Task: estimate the r2SCAN meta-GGA result for the cesium magnesium tantalum oxide CsMgTaO4 (space group Pna2_1).
Answer: energy of formation -2.8 eV/atom

Q: What does DFT (PBEsol) give for ScRuGe (space group P-62m)?
A: The product of λ and the phonons' mean square energy is 124 meV² and the logarithmic mean energy of the phonons that couple is 15.4 meV.

Q: What does r2SCAN meta-GGA give for RaPoO3 (space group R3c)?
A: The energy of formation is -1.9 eV/atom.

Q: What does r2SCAN meta-GGA give for the zinc gallium oxide ZnGa2O4 (space group Pbam)?
A: The mean electron mass is 0.25 m_e.

Q: What does time-dependent LDA give for the potassium technetium chloride K2TcCl6 (space group Fm-3m)?
A: The main peak of electron energy loss by TDDFT is 23.3 eV.

Task: estimate the r²SCAN with independent particles and r²SCAN's gap result for Y4N2Te3 (space group C2/m).
Answer: electronic permittivity by independent particles 8.51 and spread of the onset of absorption between polarisations 1.05 eV

Task: estimate the r²SCAN+rVV10 result for LiInTeI2 (space group Pmmn).
Answer: calculated least direct gap 0.73 eV

Q: What does PET-MAD scaled to r²SCAN, in a cluster expansion on structures that the potential relaxed and DFT didn't give for NbTc2Ge (space group Fm-3m) (pair: Ge Nb)?
A: The disordering temperature by a learned potential's cluster expansion, scaled to DFT is 820 K, the temperature of full disorder by a learned potential's cluster expansion, scaled to DFT is 870 K, the share of antisites at 1000 K by a learned potential's cluster expansion, scaled to DFT is 48.8 % and the ordering energy by a learned potential's cluster expansion, scaled to DFT is 32 meV per atom.

Task: estimate the HSE06 hybrid DFT result for the barium neodymium platinum oxide BaNd2PtO5 (space group P4/mbm) (remark: 4f levels left out).
Answer: calculated band gap 3.8 eV

Q: What does r²SCAN with spin-orbit coupling give for SrCaZnBiAs (space group Cmc2_1)?
A: The spin splitting at the valence edge in r2SCAN is 218 meV, the Rashba coefficient of the valence edge in r2SCAN is 2.08 eV Å, the share of the valence edge's spins on one axis in r2SCAN is 100 %, the overall share of the valence edge's spins on one axis in r2SCAN is 100 % and the spin splitting at the conduction edge in r2SCAN is 107 meV.

Q: What does r²SCAN+rVV10 give for the silver tantalum telluride Ag3TaTe4 (space group P-43m)?
A: The density is 6.57 g/cm³, the energy above competing phases is 0 meV/atom and the cohesive energy is 3.70 eV/atom.

Task: estimate the r²SCAN+rVV10 result for LiPbCl3 (space group R3c).
Answer: volume 24 Å³/atom

Task: estimate the r2SCAN meta-GGA result for Pd2AuIn intermetallic (space group I4/mmm).
Answer: energy of formation -0.5 eV/atom

Q: What does HSE06 hybrid DFT give for Na3NO4 (space group Cm)?
A: The calculated band gap is 5.4 eV.

Q: What does r2SCAN meta-GGA give for the hafnium titanium sulfide HfTi2S6 (space group R-3)?
A: The electronic permittivity is 11.17, the lowest optical vibration at Γ is 60 cm⁻¹, the highest vibration at Γ, with the longitudinal shift is 372 cm⁻¹ and the mean frequency of the polar vibrations is 119 cm⁻¹.

Task: estimate the r²SCAN+rVV10 result for the barium gallium tin hydride BaGaSnH (space group P3m1).
Answer: energy of formation -0.6 eV/atom

Task: estimate the r2SCAN meta-GGA result for Li2RhCu intermetallic (space group P-6m2) (wavelength: 633, thickness: 10).
Answer: least plasma energy over polarisations 2.55 eV, reflectance at 633 nm 69 %, plasmonic quality −ε1/ε2 at 633 nm 0.56, lightness L* 85, redness a* 2 and yellowness b* 3

Task: estimate the HSE06 hybrid DFT result for ordered ZrI1.5Br0.5 (space group Pmn2_1).
Answer: calculated least direct gap 0.84 eV

Task: estimate the HSE06 hybrid DFT result for the potassium magnesium phosphide KMgP (space group P4/nmm).
Answer: calculated least direct gap 2.54 eV, density 2.09 g/cm³ and energy above competing phases -164 meV/atom

Task: estimate the r²SCAN+rVV10 result for Ba2CuS2Br2 (space group I4/mmm).
Answer: energy of formation -1.9 eV/atom

Task: estimate the r2SCAN meta-GGA result for the strontium palladium phosphide SrPdP (space group P-6m2).
Answer: net moment 0.0 μB/atom

Task: estimate the r²SCAN+rVV10 result for Mg3Ga2As4 (space group P-3m1).
Answer: energy of formation -0.4 eV/atom

Q: What does G0W0 with spin-orbit coupling give for the sodium zinc tin sulfide Na2ZnSnS4 (space group I-4)?
A: The calculated band gap is 3.7 eV.
Measurements on Na2ZnSnS4 (I-4) find a band gap of 3.1 eV (tetragonal).

Task: estimate the DFT (PBE) result for the sodium silver telluride NaAgTe (space group Pnma).
Answer: density 5.54 g/cm³, energy above competing phases -39 meV/atom and cohesive energy 2.56 eV/atom